Simulation summary

According to MACE-MPA-0 (machine-learned potential), VCo2 in Fd-3m, No. 227 (remark: without LO-TO splitting) has a highest-frequency Γ mode without LO–TO splitting of 387 1/cm.